r2SCAN predicts that Fe3Si [Pm-3m, no. 221] has a ρ of 6.98 g cm⁻³, a cohesive energy per atom of 4.87 eV per atom and a DOS at E_F of 0.482 per eV per atom. Measurements on Fe3Si (gupeiite, Fm-3m) find a density of 7.15 g/cm³.
r²SCAN+rVV10 gives SnTl2Cl6 [Fm-3m, no. 225] a ρ of 5.11 g cm⁻³ and a cohesive energy per atom of 3.09 eV per atom.
r2SCAN predicts that Np2Ir2Si [I4/mmm] has a ρ of 14.84 g cm⁻³, a decomposition energy (negative if stable) of 514 meV/atom, a cohesive energy per atom of 5.86 eV per atom and a DOS at E_F of 0.49 per eV per atom.
r2SCAN predicts that Ga3Ni2 [P-3m1, no. 164] has a ρ of 7.98 g cm⁻³, a decomposition energy (negative if stable) of -42 meV/atom, a cohesive energy per atom of 3.99 eV per atom and a DOS at E_F of 0.26 per eV per atom.
PBE gives Heusler InTiCu2 a ρ of 7.84 g cm⁻³, a decomposition energy (negative if stable) of -4 meV/atom, a cohesive energy per atom of 3.78 eV per atom and a DOS at E_F of 0.50 per eV per atom.
r2SCAN predicts that PbRh3BaP2 [R-3m, no. 166] has a ρ of 7.47 g cm⁻³, a decomposition energy (negative if stable) of 403 meV/atom, a cohesive energy per atom of 4.48 eV per atom and a DOS at E_F of 0.79 per eV per atom.
r2SCAN predicts that LaICl [C2/m, no. 12] has a ρ of 4.41 g cm⁻³, a decomposition energy (negative if stable) of 43 meV/atom and a cohesive energy per atom of 4.20 eV per atom.
r2SCAN gives monoclinic LaBO3 a ρ of 5.11 g cm⁻³, a decomposition energy (negative if stable) of 16 meV/atom and a cohesive energy per atom of 7.06 eV per atom. Experiment gives it a density of 5.12 g/cm³ (high-temperature monoclinic, X-ray density).
r2SCAN gives NiAs-type CoSe [P63/mmc] a ρ of 7.32 g cm⁻³, a decomposition energy (negative if stable) of 85 meV/atom, a cohesive energy per atom of 3.85 eV per atom and a DOS at E_F of 0.51 per eV per atom. In experiments on it, the density is 7.65 g/cm³ (288 to 298 K) and the cohesive energy is 721 kJ/mol (heats of formation).
r2SCAN gives MnCu4In [F-43m] a ρ of 8.53 g cm⁻³, a decomposition energy (negative if stable) of -12 meV/atom, a cohesive energy per atom of 3.59 eV per atom and a DOS at E_F of 0.30 per eV per atom.
r2SCAN gives Ta3V2Os3 [Pmm2] a ρ of 16.33 g cm⁻³, a cohesive energy per atom of 7.51 eV per atom and a DOS at E_F of 0.51 per eV per atom.
r²SCAN+rVV10 gives BiAgBa [P63/mmc, no. 194] a ρ of 7.68 g cm⁻³, a decomposition energy (negative if stable) of -52 meV/atom, a cohesive energy per atom of 3.42 eV per atom and a DOS at E_F of 0.00 per eV per atom.
r2SCAN gives PdHgRb2F6 [P4/mbm, no. 127] a ρ of 5.79 g cm⁻³, a decomposition energy (negative if stable) of 4 meV/atom and a cohesive energy per atom of 3.29 eV per atom.
r2SCAN gives FeBi2AgS5 [P2/m, no. 10] a ρ of 5.55 g cm⁻³ and a cohesive energy per atom of 3.37 eV per atom.
r2SCAN predicts that Fe2Sc4Si3B [Cm, no. 8] has a ρ of 4.12 g cm⁻³, a cohesive energy per atom of 5.16 eV per atom and a DOS at E_F of 0.30 per eV per atom.
r2SCAN gives MgAlPS [Pmc21] a ρ of 2.20 g cm⁻³ and a cohesive energy per atom of 4.08 eV per atom.
r²SCAN+rVV10 gives Ga2I3 [P21/c, no. 14] a ρ of 4.70 g cm⁻³ and a cohesive energy per atom of 2.52 eV per atom.
r²SCAN+U gives Rb6Ni5Mn6O23 [P1] a ρ of 4.66 g cm⁻³ and a decomposition energy (negative if stable) of 38 meV/atom.
r2SCAN gives Au2ThLu [Amm2, no. 38] a ρ of 13.56 g cm⁻³, a decomposition energy (negative if stable) of -2 meV/atom, a cohesive energy per atom of 5.08 eV per atom and a DOS at E_F of 0.61 per eV per atom.
PBE gives ZnV3Ti2Sb3 [P63/mcm, no. 193] a ρ of 7.45 g cm⁻³, a cohesive energy per atom of 4.18 eV per atom and a DOS at E_F of 0.85 per eV per atom.
r²SCAN+U gives NiRhF7 [C2/m] a ρ of 3.64 g cm⁻³ and a decomposition energy (negative if stable) of 28 meV/atom.
r²SCAN+U predicts that Fe2CsF7 [Immm, no. 71] has a ρ of 3.82 g cm⁻³ and a decomposition energy (negative if stable) of 16 meV/atom.
r²SCAN+rVV10 gives OsCs2O4F2 [Imm2, no. 44] a ρ of 5.16 g cm⁻³, a decomposition energy (negative if stable) of -62 meV/atom and a cohesive energy per atom of 4.52 eV per atom.
r2SCAN predicts that Pb2Pd3Te2 [R-3m, no. 166] has a ρ of 9.92 g cm⁻³, a decomposition energy (negative if stable) of 31 meV/atom, a cohesive energy per atom of 3.59 eV per atom and a DOS at E_F of 0.53 per eV per atom. Experimentally, Pb2Pd3Te2 (pašavaite, orthorhombic, Pmmn) has a density of 9.9 g/cm³.